Simulation summary

DFT-r2SCAN run on triclinic Zn2HgMgTe2Se2 [#1] finished: energy of formation = -0.70 eV per atom
DFT-HSE06 run on Sr3PbTi2O9 [P-3m1] finished: calculated band gap = 3.80 eV